First-principles data

Calculations on CoNi₅O₈ (F-43m) ((111) biaxial strain, ε = +2%) with PBEsol (remark: doubtful) yield a total magnetic moment per atom of 0.07 μ_B/atom.

Calculations on Cs₂CrClBr₅ (I4mm) ((001) biaxial strain, ε = -1.2%) with rev-vdW-DF2+U yield a total magnetic moment per atom of 0.30 μ_B/atom.

With optB86b-vdW, we obtain for MnCo2Pt5Ni2 (P2/m) a total magnetic moment per atom of 1.03 μ_B/atom.

With r2SCAN, we obtain for Mn₃Co₅ (Pmm2) ((001) biaxial strain, ε = +4.5%) a total magnetic moment per atom of 2.28 μ_B/atom.

With LDA, we obtain for CoCu (P3m1) (external pressure of 2 GPa) a total magnetic moment per atom of 0.75 μ_B/atom.

With r2SCAN, we obtain for TiCrSb (Pnma) (remark: doubtful) a total magnetic moment per atom of 0.00 μ_B/atom.

Calculations on TiMoReS6 (P3m1) (on the lattice of TiMoReSe6) with HSE06 (remark: doubtful) yield a total magnetic moment per atom of 0.03 μ_B/atom.

With r2SCAN, we obtain for RhCoRu₂Ni₂ (Cm) (external pressure of 16 GPa) a total magnetic moment per atom of 0.68 μ_B/atom.

With LDA, we obtain for Fe2P2O7 (C2/m) (+0.5% uniaxial strain along [010]) a total magnetic moment per atom of 0.73 μ_B/atom.

With mBEEF, we obtain for VMo₂TaSe₈ (P3m1) (uniaxially strained by +0.75% along [11-20]) a total magnetic moment per atom of 0.15 μ_B/atom.

With PBEsol, we obtain for CdFeC2O6 (R-3) a total magnetic moment per atom of 0.40 μ_B/atom.

With rVV10, we obtain for manganese perrhenate (P-3m1) ((0001) biaxial strain, ε = +1.5%) (remark: not the ground state) a total magnetic moment per atom of 0.45 μ_B/atom.

With HSEsol, we obtain for RbKNaCuF6 (F-43m) a total magnetic moment per atom of 0.20 μ_B/atom.

With rev-vdW-DF2, we obtain for MnNiSeS₃ (Cm) a total magnetic moment per atom of 0.39 μ_B/atom.

Calculations on LaBiFe2O6 (Pmn21) with PBEsol yield a total magnetic moment per atom of 0.59 μ_B/atom.

Calculations on LiCoCl3 (Cmc21) (spins ferromagnetic) with r2SCAN+D3(BJ) yield a total magnetic moment per atom of 0.60 μ_B/atom.

Calculations on Fe₃Pt₂Pd₅ (P4/mmm) with WC yield a total magnetic moment per atom of 1.10 μ_B/atom.

Calculations on cubic perovskite samarium nickel oxide (initial space group: Pm-3m) with PBEsol yield a total magnetic moment per atom of 0.94 μ_B/atom.

With r2SCAN, we obtain for EuAgSF (P4/nmm) a total magnetic moment per atom of 1.74 μ_B/atom.

With LDA, we obtain for caesium hexafluoromanganate(IV) (P-3m1) ((0001) biaxial strain, ε = -1%) a total magnetic moment per atom of 0.33 μ_B/atom.

Calculations on Pt5Ni (P4/mmm) (spins alternating (001) planes) with LDA (remark: doubtful) yield a total magnetic moment per atom of 0.00 μ_B/atom.

Calculations on NaLiCoS₂ (Cm) with r2SCAN yield a total magnetic moment per atom of 0.00 μ_B/atom.

With HSE06, we obtain for Ni₇Co (R-3m) (with the lattice vectors of Fe₇Co) a total magnetic moment per atom of 1.01 μ_B/atom.

Calculations on FeIr₈ (I4/mmm) with r2SCAN+rVV10 yield a total magnetic moment per atom of 0.22 μ_B/atom.